C1 Hf1 N1 Ti1 (space group No. 160), under uniaxial strain of +1% in the [11-20] direction by rSCAN → density of states within about 0.2 eV of the Fermi level 0.299 states/eV per atom, mean Fermi velocity 6.631 10⁵ m/s
F1 Rb1, two-dimensional (2D) nanosheet, at the lattice parameters of CsF by r2SCAN → ionization energy 6.05 eV
FePtPdNi (space group Pmmm), at 4 GPa by PBE → longest distance from Ni to its first shell of neighbours 2.709 Å, change in volume -1.954 %
WSTe (space group Pm) by MACE-MPA-0+D3(BJ) (machine-learned potential) → energy relative to the R3m order with 40% unlike pairs 0.189 meV/atom
Re2S3Se, sheet by LDA (remark: doubtful) → work function 4.56 eV
Cl2 Cu1 F1 V1 (space group No. 12) by r2SCAN → largest spin moment on one atom 2.609 μB
Al2 As1 Sb1 (space group No. 160), ε_biax = -2% in the (11-20) plane by PBE0 → calculated band gap 1.67 eV
theta-TaN (space group P-6m2), +2.4% uniaxial strain along [1-100] by revPBE → density of states within about 0.2 eV of the Fermi level 0.027 states/eV per atom, energy relative to the unstrained cell 10.37 meV/atom, uniaxial stress, positive in tension 12.66 GPa